Simulation summary

hybrid DFT (HSE06) gives BaIrGe (space group P4/nmm) (+3% biaxial strain in the (001) plane, other dimensions held) a lowest optical-branch frequency at the BZ center (negative for an imaginary mode) of 63.09 cm-1. HSE06@PBE predicts that ZnGeO3 (space group R-3c, no. 167) has a theoretical direct band gap of 3.425 eV. DFT (r2SCAN) gives PbZnSe2 (space group Cm, no. 8) a V/N of 28.9 Å^3/atom. DFT (r2SCAN) gives ordered Zr0.5Ti0.5AgCuIn (space group P-4m2, no. 115) a phonon resistivity ρ_ph perpendicular to c at room temperature of 25.63 micro-ohm cm, a 300 K lattice-scattering resistivity along c of 23.99 micro-ohm cm, an electron-phonon interaction constant lambda of 0.355 and an electron mean free path (EMFP) at room temperature of 5.825 nm.